{"formula": "Ir2CoNiSi4", "sg": "No. 6", "case": "strained +5.4% in shear between [001] and [010]", "xc": "GGA-PBE", "energy relative to the unstrained structure [meV per atom]": 13.46, "shear component of the stress tensor [GPa]": 5.930}
{"formula": "ordered GeSe0.5Te0.5", "sg": "No. 8", "case": "+0.75% uniaxial strain parallel to [010]", "xc": "r²SCAN", "energy relative to the unstrained structure [meV per atom]": 0.304, "uniaxial stress σ (positive in tension) [GPa]": 0.495}
{"formula": "GaAlN2", "sg": "P3m1", "case": "-2.4% biaxial strain in the (11-20) plane", "xc": "CHGNet 0.3.0 (machine-learned potential)", "energy relative to the unstrained structure [meV per atom]": 10.38, "mean in-plane stress σ_∥ (positive = tensile) [GPa]": -6.187}
{"formula": "Li5HfP3", "sg": "No. 15", "case": "(001) in-plane biaxial strain of -0.8%", "xc": "CHGNet 0.3.0+D3(BJ) (machine-learned potential)", "energy relative to the unstrained structure [meV per atom]": 0.492, "mean in-plane stress σ_∥ (positive = tensile) [GPa]": -0.524}